Calculated properties

DFT-r2SCAN predicts that a (111)-oriented HfNF surface (space group Fdd2) (different surface termination) (remark: may be polar) has a surface energy per unit area of 1.89 J/m^2. DFT-r2SCAN gives a (10-12)-oriented TmAuSi surface (space group P-6m2) a surface energy per unit area of 1.23 J/m^2. r2SCAN+rVV10 gives a (010)-oriented KNbO3 surface (space group Amm2) a surface energy per unit area of 1.20 J/m^2. r2SCAN+rVV10 gives a (201)-oriented SrPtBe surface (space group P213) a surface energy per unit area of 1.08 J/m^2. DFT-r2SCAN predicts that a (110)-oriented Th3Rh surface (space group Pnma) has a surface energy per unit area of 1.20 J/m^2. DFT-r2SCAN predicts that a (010)-oriented W5B2 surface (space group Cmmm) has a surface energy per unit area of 3.02 J/m^2. DFT-r2SCAN predicts that a (001)-oriented BaNiAs surface (space group Pnma) (nonmagnetic calculation) has a surface energy per unit area of 0.54 J/m^2. DFT-r2SCAN predicts that a (110)-oriented MnGa4 surface (space group Im-3m) (nonmagnetic calculation) has a surface energy per unit area of 1.22 J/m^2. DFT-r2SCAN gives a (100)-oriented CaAuBi surface (space group F-43m) a surface energy per unit area of 0.66 J/m^2. r2SCAN+rVV10 gives the (310) surface of Li2BaI4 (space group I422) a surface energy per unit area of 0.27 J/m^2. r2SCAN+rVV10 predicts that the (11-21) surface of Ba3PN (space group P63/mmc) (remark: may be polar) has a surface energy per unit area of 0.73 J/m^2. r2SCAN+rVV10 gives a (010)-oriented ThSiTe surface (space group Imm2) a surface energy per unit area of 0.41 J/m^2. DFT-r2SCAN gives a (20-21)-oriented NaF surface (space group P63/mmc) a surface energy per unit area of 0.60 J/m^2. DFT-r2SCAN predicts that a (111)-oriented Ba2PdAu surface (space group Fm-3m) has a surface energy per unit area of 0.55 J/m^2. r2SCAN+rVV10 gives a (101)-oriented Cs3CaSnCl7 surface (space group I4mm) a surface energy per unit area of 0.23 J/m^2. DFT-r2SCAN gives a (111)-oriented Cu3Au-type Pd3Pb surface a surface energy per unit area of 1.12 J/m^2. DFT-r2SCAN predicts that the (101) surface of YRhGe (space group Pnma) has a surface energy per unit area of 1.20 J/m^2. DFT-r2SCAN gives the (111) surface of Pt2ZnAl (space group Fm-3m) a surface energy per unit area of 1.40 J/m^2. DFT-r2SCAN gives the (001) surface of CaThGe3 (space group Pmmn) a surface energy per unit area of 0.50 J/m^2. DFT-PBE predicts that a (001)-oriented Cs2Ni3Se4 surface (space group Fmmm) (nonmagnetic calculation) has a surface energy per unit area of 0.03 J/m^2. r2SCAN+rVV10 predicts that a (101)-oriented LaRhSb surface (space group Pnma) has a surface energy per unit area of 1.06 J/m^2. DFT-r2SCAN predicts that a (001)-oriented LiSc4Ru3 surface (space group P4/mmm) has a surface energy per unit area of 0.56 J/m^2. r2SCAN+rVV10 predicts that a (001)-oriented La2NiSb surface (space group Pnma) has a surface energy per unit area of 1.01 J/m^2. DFT-PBE gives a (110)-oriented Ca3Mg surface (space group Pm-3m) a surface energy per unit area of 0.52 J/m^2.